First-principles data

## dimolybdenum nitride (I41/amd, No. 141), ruthenium interstitial defect (Ru_i)
PBEsol on r2SCAN geometries results
remark: not checked against measurements; the host's order may not be its lowest; the perfect host can distort, which makes this less sure; a lower, rearranged form of the interstitial may be missing; a lower, disordered structure isn't counted
dissolution energy of Ru, referenced to bulk Ru: 5.17 eV

## additional yttrium atom in the amorphous Ta2N matrix, relaxed from the largest voids, mean over sites
r²SCAN results
remark: not checked against measurements; a learned potential made the glass; the glass settled further at some sites
E_sol (ref. bulk Y): 0.17 eV

## an extra Mg atom in amorphous W2C, relaxed from the largest voids, mean over sites
RPBE on r2SCAN geometries results
remark: not checked against measurements; a learned potential made the glass
E_sol (ref. bulk Mg): 0.94 eV

## additional ruthenium atom in the amorphous Al3O3N matrix, charge +1, Fermi level at mid-gap, mean over cells' lowest sites
r2SCAN+rVV10 on r2SCAN geometries results
remark: not checked against measurements; a learned potential made the glass
E_sol (ref. bulk Ru): 3.63 eV
insertion energy relative to an isolated Ru atom: -3.04 eV

## amorphous silicon oxycarbide with 9% C and no H (modelled as Si42C10O64), one Cl2 molecule, at one cell's lowest site, centred 3.28 Å from the nearest atom of the undisturbed glass, closest contact Cl to O 2.73 Å
PBE0-D3(BJ) on r2SCAN+rVV10 geometries results
remark: not checked against measurements; the glass is a bond-switching model; for the intact gas, which may also react with the glass
insertion energy (from the gas phase, negative when bound): -0.63 eV

## Al3O3N glass, one He atom, at one cell's lowest site, centred 2.54 Å from the nearest atom of the undisturbed glass, closest contact He to O 2.57 Å
r2SCAN on r2SCAN+rVV10 geometries results
remark: not checked against measurements; a learned potential made the glass
insertion energy (from the gas phase, negative when bound): 0.15 eV

## Si4O5N2 glass, one Ar atom, at one cell's lowest site, centred 2.66 Å from the nearest atom of the undisturbed glass, closest contact Ar to O 2.81 Å
r2SCAN+rVV10 results
remark: not checked against measurements; a learned potential made the glass
insertion energy (from the gas phase, negative when bound): -0.03 eV
zero-point energy correction to the solution energy: 0.02 eV

## additional aluminum atom in the amorphous Si4O5N2 matrix, charge +1, Fermi level at mid-gap, mean over cells' lowest sites
DD-PBE0 on r2SCAN geometries results
remark: not checked against measurements; a learned potential made the glass
insertion energy relative to an isolated Al atom: -3.55 eV

## titanium monosilicide (Pnma, No. 62), V_Si–N complex, N next to 5 Ti, including the vacancy's formation, N taken from NH3 with release of H2, removed Si referred to the pure element
r²SCAN results
remark: not checked against measurements
energy of solution ΔE_sol (ZPE not included): 1.71 eV
dissolution energy including zero-point vibrational energy: 1.27 eV

## additional ruthenium atom in the amorphous Ta2O5 matrix, charge +2, Fermi level at mid-gap, mean over cells' lowest sites
HSE06 on r2SCAN geometries results
remark: not checked against measurements; a learned potential made the glass
insertion energy relative to an isolated Ru atom: -4.91 eV

## cobalt disilicide (Fm-3m, No. 225), substitutional manganese on the silicon site (Mn_Si)
PBEsol on r2SCAN geometries results
remark: not checked against measurements
defect formation energy of dissolved Mn, chemical potentials fixed by bulk Mn and bulk Si: 1.01 eV

## Ni3Si (Pm-3m), B trapped at a vacancy of Ni, B next to 8 Ni and 4 Si, including the vacancy's formation, B taken from α-rhombohedral B, removed Ni referred to the pure element
PBEsol on rescaled r2SCAN geometries results
remark: not checked against measurements
energy of solution ΔE_sol (ZPE not included): 0.97 eV

## ruthenium aluminide (Pm-3m, No. 221), V_Al–S complex, S next to 8 Ru and 6 Al, including the vacancy's formation, S taken from S2 gas, removed Al referred to the pure element
r²SCAN results
remark: not checked against measurements
energy of solution ΔE_sol (ZPE not included): 0.83 eV
dissolution energy including zero-point vibrational energy: 0.84 eV

## tantalum disilicide (P6222, No. 180), molybdenum interstitial defect (Mo_i)
RPBE on r2SCAN geometries results
remark: not checked against measurements
dissolution energy of Mo, referenced to bulk Mo: 4.70 eV

## an extra In atom in amorphous Al2O3, charge +1, Fermi level at mid-gap, mean over cells' lowest sites
DD-PBE0 on r2SCAN geometries results
remark: not checked against measurements; a learned potential made the glass
insertion energy relative to an isolated In atom: -1.24 eV

## ZrB2 (P6/mmm), Cu on B's site
optB86b-vdW on r2SCAN geometries results
remark: not checked against measurements; may not be converged with the cell's size
defect formation energy of dissolved Cu, chemical potentials fixed by bulk Cu and bulk B: 2.51 eV

## TiTaN2 (I41/amd, No. 141), substitutional cobalt on the titanium site (Co_Ti), an ordered alloy
optB86b-vdW on r2SCAN geometries results
remark: not checked against measurements
defect formation energy of dissolved Co, chemical potentials fixed by bulk Co and bulk Ti: 3.95 eV

## copper dialuminide (I4/mcm, No. 140), V_Cu–Cl complex, Cl next to 4 Al and 2 Cu, one Al atom moved from its own site to a site of Cu, including the vacancy's formation, Cl taken from Cl2 gas, removed Cu referred to the pure element
PBEsol on rescaled r2SCAN geometries results
remark: not checked against measurements
energy of solution ΔE_sol (ZPE not included): 1.69 eV
zero-point-corrected dissolution energy (zero-point term from r²SCAN): 1.71 eV

## amorphous SiO2 with one OH group per six Si atoms (Si36O75H6 model), one CO molecule, at one cell's lowest site, centred 2.81 Å from the nearest atom of the undisturbed glass, closest contact C to H 2.15 Å
rev-vdW-DF2 on r2SCAN+rVV10 geometries results
remark: not checked against measurements; the glass is a bond-switching model
insertion energy (from the gas phase, negative when bound): -0.26 eV

## niobium carbide (Fm-3m, No. 225), substitutional ruthenium on the niobium site (Ru_Nb), rich limits set by the pure elements or spontaneous vacancies, ignoring other compounds
r²SCAN results
remark: not checked against measurements
heat of solution of bulk ruthenium at the Nb-rich limit: 1.88 eV
heat of solution of bulk ruthenium at the C-rich limit: 1.82 eV

## a-SiO2 after densification, one NH3 molecule, at one cell's lowest site, centred 2.37 Å from the nearest atom of the undisturbed glass, closest contact N to Si 2.05 Å
r2SCAN+rVV10 results
remark: not checked against measurements; the glass is a bond-switching model
insertion energy (from the gas phase, negative when bound): -0.62 eV
zero-point energy correction to the solution energy: 0.15 eV

## titanium nitride (Fm-3m, No. 225), V_N–H complex, H next to 6 Ti, including the vacancy's formation, H taken from H2 gas, removed N referred to the pure element
r²SCAN results
remark: not checked against measurements
energy of solution ΔE_sol (ZPE not included): 2.66 eV
dissolution energy including zero-point vibrational energy: 2.68 eV

## hydrogenated amorphous silicon carbonitride (SiCN:H) with 39% H (modelled as Si36N22C28H54), one CH4 molecule, at one cell's lowest site, centred 2.66 Å from the nearest atom of the undisturbed glass, closest contact H to H 2.36 Å
PBE0-D3(BJ) on r2SCAN+rVV10 geometries results
remark: not checked against measurements; the glass is a bond-switching model
insertion energy (from the gas phase, negative when bound): -0.30 eV

## additional hafnium atom in the amorphous W2N matrix, relaxed from the largest voids, mean over sites
RPBE on r2SCAN geometries results
remark: not checked against measurements; a learned potential made the glass
E_sol (ref. bulk Hf): -1.17 eV